DFT results

* CdZn5Se4Te2 (P31m), +0.8% biaxial strain in the (0001) plane: DFT-PBEsol mean electron effective mass 0.08 m_e
* SnGaPt₆ (Fm3̄m): DFT-r2SCAN volume 16 Å³/atom
* Ta3Nb2Fe (Cmmm), spins alternating (110) planes: DFT-r2SCAN density of states within about 0.4 eV of the Fermi level 1.020 states/eV per atom, largest spin moment on one atom 1.984 μB, energy relative to the ferromagnetic start -36.34 meV per Fe atom
* Ni2Cu5 (C2/c): DFT-PBEsol formation energy 0.0 eV/atom
* AuNi₆Ag (P4/mmm): PET-OMat-S (machine-learned potential) formation energy 0.2 eV/atom
* SnC₂O₄ (tin(II) oxalate) (C2/c), -1.5% biaxial strain in (001), no Poisson relaxation: r2SCAN+rVV10 energy relative to the unstrained cell 1.931 meV/atom, mean in-plane stress, positive in tension -1.073 GPa
* C₄H₁₂F₄O₂Se₂Sn₂ (P1̄): rVV10 lowest optical phonon at the zone centre (negative if imaginary) 51.56 cm⁻¹
* KAlHfTiO6 (F-43m): DFT-r2SCAN formation energy -2.4 eV/atom
* Co2Fe3Sn3 (Pmmm): DFT-r2SCAN theoretical band gap 0.0 eV
* SnAl₅Pd₃Ru₃ (Cmm2), +0.5% isotropic strain within the (001) plane: DFT-r2SCAN longest distance from Al to its first shell of neighbours 3.197 Å, strain normal to the (001) plane -0.418 %
* CoCaC (P4/nmm): DFT-r2SCAN density 3.980 g/cm³, mean distance to the nearest neighbour 2.219 Å, lattice constant a 3.337 Å, lattice constant c 8.317 Å, mean distance from the Co site to its 4 nearest neighbours 1.949 Å
* Fe₄MnTi (F4̄3m), shear strain of +3.38% between the [001] and [110] directions: MS0 (remark: doubtful) net magnetic moment 1.7 μB/atom